Calculated properties

At the DFT-r2SCAN level, the (001) surface of BiTa3O9 (space group #11) (top layer 2 O, then Bi) shows an azimuthally averaged tensile surface stress of -0.6 N/m.

At the DFT-r2SCAN level, the (103) surface of PrPd2Si2 (space group I4/mmm) (ending in Pd over Si) shows an azimuthally averaged tensile surface stress of 0.9 N/m.

According to DFT-r2SCAN, the (100) surface of GdReB4 (space group #55) (top layer B (out of GdReB2), then B, GdReB (out of GdReB2) and B) has an azimuthally averaged tensile surface stress of 1.8 N/m.

According to DFT-r2SCAN, the (001) surface of Ag2CdGeS4 (space group #121) (top layer half a layer of Ag, then 2 S) has an azimuthally averaged tensile surface stress of -0.1 N/m.

At the DFT-r2SCAN level, the (010) surface of Rb3Au7 (space group #65) (top layer half a layer of Au, then Rb) shows an azimuthally averaged tensile surface stress of 0.7 N/m.

At the r2SCAN+rVV10 level, the (40-1) surface of Au3Sn2Sb2 (space group #12) (top layer Sn, then Au) shows an azimuthally averaged tensile surface stress of 1.0 N/m.

At the r2SCAN+rVV10 level, the (10-17) surface of SiAsTe3 (space group #148) (top layer Te, then Te (out of SiTe), Si (out of SiTe), As, Te and Te) shows an azimuthally averaged tensile surface stress of 0.2 N/m.

According to DFT-r2SCAN, the (101) surface of UFe2Si2 (space group #139) (top layer half a layer of U, then Fe) has an azimuthally averaged tensile surface stress of -0.4 N/m.

According to DFT-r2SCAN, the (001) surface of B19 TiPt (space group Pmma) (ending in Pt over Ti) has an azimuthally averaged tensile surface stress of 0.3 N/m.

According to r2SCAN+U, the (10-11) surface of TiVO3 (space group #148) (top layer O, then V) has an azimuthally averaged tensile surface stress of -0.6 N/m.

At the DFT-r2SCAN level, the (100) surface of RhSbO4 (space group #109) (top layer O, then RhSbO2) shows an azimuthally averaged tensile surface stress of 0.5 N/m.

According to DFT-r2SCAN, the (010) surface of Zr4N (space group #64) (top layer Zr, then Zr and N) has an azimuthally averaged tensile surface stress of 0.9 N/m.

According to DFT-r2SCAN, the (001) surface of DyCd3 (space group #63) (top layer DyCd3, then DyCd3) has an azimuthally averaged tensile surface stress of 1.8 N/m.

According to r2SCAN+rVV10, the (001) surface of Ba3NbP3O (space group #62) (top layer Ba3P, then 2 P) has an azimuthally averaged tensile surface stress of 0.6 N/m.

At the DFT-r2SCAN level, the (10-10) surface of Zr6FeZn2 (space group #189) (top layer Zr, then Zn) shows an azimuthally averaged tensile surface stress of 0.6 N/m.

According to r2SCAN+rVV10, the (10-11) surface of AlGeTe3 (space group #162) (top layer Te, then Ge) has an azimuthally averaged tensile surface stress of 0.1 N/m.

According to DFT-r2SCAN, the (101) surface of alpha-sodium alanate (top layer Na, then H) has an azimuthally averaged tensile surface stress of 0.0 N/m.

According to DFT-r2SCAN, the (100) surface of BaMg5Ag2 (space group #71) (top layer BaMg5Ag2, then BaMg5Ag2) has an azimuthally averaged tensile surface stress of 0.4 N/m.

According to DFT-r2SCAN, the (001) surface of Pt5SnSi (space group #123) (top layer half a layer of PtSn, then 2 Pt) has an azimuthally averaged tensile surface stress of 2.7 N/m.

According to DFT-r2SCAN, the (0001) surface of AgAsSeO6 (space group #149) (top layer half a layer of Ag, then 3 O) has an azimuthally averaged tensile surface stress of -0.4 N/m.

According to DFT-r2SCAN, the (001) surface of NiRhP (space group #129) (top layer Rh, then P) has an azimuthally averaged tensile surface stress of 4.4 N/m.

At the DFT-r2SCAN level, the (100) surface of Cs3(HSeO4)(SeO4) (space group #11) (top layer 2 Cs, then 2 O) shows an azimuthally averaged tensile surface stress of -0.1 N/m.

According to DFT-r2SCAN, the (001) surface of Sr3Ge2N2 (space group P21/m) (ending in Sr (out of SrGe) over N, Ge (out of SrGe) and Sr) has an azimuthally averaged tensile surface stress of 0.8 N/m.

At the r2SCAN+rVV10 level, the (10-10) surface of Ba2Zn2Bi2O (space group #194) (top layer half a layer of Ba, then Zn2Bi2O) shows an azimuthally averaged tensile surface stress of -0.3 N/m.